DFT results

Calculations on a surface Ni atom (bonded to 4 Si, and to Se of the adsorbate; 0.1 Å above the adsorbate-free surface's top heavy atom) beside reacted H2Se (split into Se (on Ni and Si) and 2 × H (on Si)) on NiSi(010) (clean surface, Pnma indexing, b = shortest axis) (coverage 0.89 per nm²) with PBEsol ΔSCF on r²SCAN+rVV10 geometries (remark: its lab check passed, but had no case like this; the thin slab distorts; the surface is metastable, as it has a lower form; other products may be lower) yield a core-level Ni 2p3/2 binding-energy shift (relative to the substrate's own line) of -0.71 eV.
With HISS, we obtain for a vacant Si site near the SiO2/4H-SiC interface, SiO2 on both polar faces (3.8 Å into the 4H-SiC from interface 2, the C face, (000-1), of 4H-SiC against SiO2, at a site bonded to 4 C, Fermi level at the VBM of 4H-SiC, against Si) (remark: one site in one model; the defect moves or rebonds away from this site; not checked against measurements) a formation energy (charge +2) of 4.23 eV, a formation energy (charge +1) of 5.65 eV and a formation energy (charge 0) of 7.87 eV.
Calculations on the reaction aniline → NHPh* + H* (by N-H scission, opening one of the surface's Si-O bonds) on low-cristobalite SiO2(101) carrying 4.9 Si-H moieties per nm² (1.63 nm² cell, gas at 10 Pa) with transition-state theory on ωB97M-V//r²SCAN+rVV10 (remark: r2SCAN+rVV10 missed its lab check on sticking probabilities; the product can fall back, so it assumes a further step that takes 1 s; with estimated vibrations) yield a log10 of the net rate per site in s⁻¹, ignoring competing reactions (150 °C) of -24.4, a log10 of the net rate per site in s⁻¹, ignoring competing reactions (250 °C) of -22.4, a log10 of the net rate per site in s⁻¹, ignoring competing reactions (350 °C) of -21.0 and a log10 of the net rate per site in s⁻¹, ignoring competing reactions (450 °C) of -19.9.
With RPA+rSE@PBEsol//r²SCAN+rVV10, we obtain for CO adsorbed at the fluorinated (-111) face of monoclinic HfO2, 18.3 F per square nanometre (coverage 0.76 per nm², intact) (remark: not checked against measurements; the surface is metastable, as it has a lower form) an adsorption energy (negative if bound) of -0.38 eV.
Calculations on O3 on Ir(211) with RPBE//rev-vdW-DF2 (remark: the same calculation in rev-vdW-DF2 missed its lab check on binding energies; a stray imaginary mode, so a lower structure may lie near; some starts fell apart, so it may be short-lived) yield a harmonic free energy of adsorption at 10 Pa (200 °C) of -1.81 eV, a harmonic free energy of adsorption at 10 Pa (300 °C) of -1.58 eV and a harmonic free energy of adsorption at 10 Pa (400 °C) of -1.36 eV.
Calculations on Al-terminated γ-TiAl(110) with one Al atom replaced by F at a depth of 2.7 Å (indices of the four-atom cell, F relaxes off the site) with rev-vdW-DF2 yield a height of F above the clean surface's top atoms of -2.74 Å, a displacement of F from the lattice site of 1.30 Å, a distance from F to the nearest Ti of 2.14 Å, a Bader charge of F of -0.86 e and a largest displacement of a host atom of 0.10 Å.
Calculations on the gas-phase reaction Ga(NEtMe) → Ga + NEtMe with a collision-limit estimate on ωB97M(2)//PBE0-D3(BJ) (remark: not checked against measurements) yield a log10 of an upper bound on the high-pressure rate constant in s⁻¹ (200 °C) of -17.4, a log10 of an upper bound on the high-pressure rate constant in s⁻¹ (300 °C) of -11.4 and a log10 of an upper bound on the high-pressure rate constant in s⁻¹ (400 °C) of -7.3.
Calculations on wurtzite Al0.67Sc0.33N alloyed with Ga at 16.7% of the cation sites ((0001) film at +3% biaxial strain, one quasi-random Al24Sc16Ga8N48 cell) with LDA (remark: the same calculation in r2SCAN+rVV10 missed its lab check) yield an electromechanical coupling kt² of 40.3 %.